Calculations on a (01-12) slab of AlRhF<sub>6</sub> [R-3, No. 148] with r2SCAN meta-GGA yield a bond length of adsorbed CO of 1.117 angstrom.
Calculations on a (010) slab of LaMoB<sub>4</sub> [Cmmm, No. 65] with r²SCAN+rVV10 yield a vacuum work function of 2.42 eV.
Calculations on KZr<sub>2</sub>O<sub>2</sub>N [P6<sub>3</sub>mc, No. 186] with r2SCAN meta-GGA yield a volume of 13.5 Å³ per atom.
Calculations on Cu<sub>6</sub>Te<sub>2</sub>Se [P-3m1, No. 164] with r2SCAN meta-GGA yield a ΔE<sub>f</sub> of -0.06 eV per atom.
With r²SCAN+rVV10, we obtain for Be2GeSiAs4 [I-4] a calculated density of 4.53 g/cc, an energy above the convex hull of competing phases of 0 meV/atom and a cohesive energy per atom of 3.88 eV per atom.
With r2SCAN meta-GGA, we obtain for Zn<sub>3</sub>Ga<sub>4</sub>Al<sub>3</sub>Ge<sub>3</sub>N<sub>13</sub> [C222<sub>1</sub>, No. 20] a bulk modulus B<sub>0</sub> of 196 GPa.
With r2SCAN meta-GGA, we obtain for a (0001) slab of In<sub>2</sub>Te<sub>2</sub>Se [R-3m, No. 166] an E<sub>surf</sub> of 0.04 J/m2.
Calculations on SrY<sub>2</sub>ZrN<sub>4</sub> [Cmmm, No. 65] with r2SCAN meta-GGA yield a ΔE<sub>f</sub> of -1.74 eV per atom.
Calculations on Ta4SbSe [Pmma] with r²SCAN, with faces that a learned potential relaxed and DFT didn't yield a formation energy of a 5 nm nanoparticle from MLIP-relaxed slabs (no DFT relaxation) of -0.157 eV per atom.
With r2SCAN meta-GGA, we obtain for Ni2Pt [Immm] a computed band gap of 0.00 eV.
Calculations on CaY2HfSe6 [C2/m] (start: r²SCAN, carriers: electrons) with G0W0 from r²SCAN yield a G₀W₀ conduction-band effective mass in the light-mass direction of 0.39 mₑ, a G0W0 electron effective mass along the heaviest direction of 1.59 mₑ, an assured G0W0 electron DOS effective mass of 0.84 mₑ, a G0W0 Fermi surface complexity factor for electrons of 1.8 and an assured electron complexity factor (G0W0) of 1.4.
Calculations on a (10-17) slab of Hf<sub>2</sub>Zr<sub>5</sub>B<sub>4</sub>N<sub>4</sub> [R-3m, No. 166] with r2SCAN meta-GGA yield an E<sub>surf</sub> of 2.13 J/m2.
With r2SCAN meta-GGA, we obtain for Ba<sub>2</sub>NiGe<sub>2</sub> [P-1, No. 2] a ΔE<sub>f</sub> of -0.55 eV per atom.
With r2SCAN meta-GGA, we obtain for Zr<sub>4</sub>Hg<sub>2</sub>C<sub>3</sub> [P-3m1, No. 164] a volume of 16.3 Å³ per atom.
Calculations on double perovskite Sr<sub>2</sub>NdSbO<sub>6</sub> with r2SCAN meta-GGA yield a volume of 14.8 Å³ per atom.
Calculations on AgZnMn<sub>4</sub>Se<sub>8</sub> [F-43m, No. 216] with r2SCAN meta-GGA yield a maximum atomic magnetic moment μ<sub>max</sub> of 3.86 Bohr magnetons, a magnetization of 0.57 T, a modulus of the electron spin polarization P(E<sub>F</sub>) of 100 % and a min(E<sub>non</sub>-FM) − E<sub>FM</sub> of 64 meV per magnetic atom.
With r²SCAN+rVV10, we obtain for MgGaP12ON21 [P21/m] a volume of 10.1 Å³ per atom.
Calculations on LaTaO<sub>4</sub> (lanthanum orthotantalate) [P2<sub>1</sub>, No. 4] with r2SCAN meta-GGA yield a calculated density of 7.75 g/cc, an energy above the convex hull of competing phases of -53 meV/atom and a cohesive energy per atom of 7.39 eV per atom.
With HSEsol, we obtain for In17NbSb6S36 [Pm] a computed band gap of 0.80 eV.
Calculations on MgZnS2 [I-42d] with HSE06 hybrid DFT yield a computed band gap of 3.98 eV.
Calculations on a (101) slab of Fe<sub>3</sub>AlN<sub>4</sub> [P-4m2, No. 115] with r2SCAN meta-GGA (remark: may be polar) yield an E<sub>surf</sub> of 1.95 J/m2.
Calculations on RaSn12Te13 [R-3] with r²SCAN+rVV10 yield a magnetic moment of 0.00 μ_B/atom.
With r²SCAN+rVV10, we obtain for a (011) slab of SnGe<sub>5</sub> [P-1, No. 2] (remark: may be polar) an E<sub>surf</sub> of 1.16 J/m2.
With r2SCAN meta-GGA, we obtain for ScTiNi2Pt4 [I4/mmm] a G-modulus of 107 GPa and a tensile modulus of 277 GPa.
Calculations on Sr<sub>2</sub>CuSF<sub>3</sub> [P4/nmm, No. 129] with r2SCAN meta-GGA yield a computed band gap of 2.12 eV.
Calculations on KSc<sub>28</sub>As<sub>24</sub>Te<sub>8</sub> [P-3m1, No. 164] with r²SCAN+rVV10 yield a calculated density of 4.74 g/cc, an energy above the convex hull of competing phases of 38 meV/atom, a cohesive energy per atom of 4.99 eV per atom and a DOS at E<sub>F</sub> of 0.19 per eV per atom.
Calculations on NbRh5P [P4/mmm] with r2SCAN meta-GGA yield a G-modulus of 120 GPa and a tensile modulus of 312 GPa.
With r²SCAN+rVV10, we obtain for KSc<sub>3</sub>S<sub>4</sub> [R-3m, No. 166] a volume of 19.9 Å³ per atom.
Calculations on BiInTe<sub>2</sub> [R-3m, No. 166] with r²SCAN+rVV10 yield a magnetic moment of 0.00 μ_B/atom.
Calculations on Ca<sub>2</sub>AgReO<sub>6</sub> [P2<sub>1</sub>/c, No. 14] with r2SCAN meta-GGA yield a calculated density of 6.09 g/cc, an energy above the convex hull of competing phases of 24 meV/atom and a cohesive energy per atom of 5.38 eV per atom.
Calculations on K<sub>2</sub>La(NO<sub>3</sub>)<sub>5</sub>·2H<sub>2</sub>O [Fdd2, No. 43] with r2SCAN meta-GGA yield a G-modulus of 9 GPa and a tensile modulus of 24 GPa.
Calculations on a Na-on-Cd substitution in CdInCl<sub>3</sub> [Pnma, No. 62] with the study of a defect (r²SCAN+rVV10, against HSE06's band edges, with one trapped carrier's self-interaction removed) yield a defect formation enthalpy at mid-gap E<sub>F</sub> under the growth conditions most favourable to the defect of 0.02 eV.